First-principles data

formula	symmetry	functional	electrons per atom (filled shells, Fe 3d)	band centre from the valence band top (filled shells, Fe 3d) [eV]	electrons per atom (filled shells, Nb 4d)	band centre from the valence band top (filled shells, Nb 4d) [eV]	electrons per atom (filled shells, O 2p)	band centre from the valence band top (filled shells, O 2p) [eV]
orthorhombic iron orthoniobate	Pna2$_{1}$, no. 33	r²SCAN+U	5.6	-5.58	2.5	-4.07	5.0	-2.75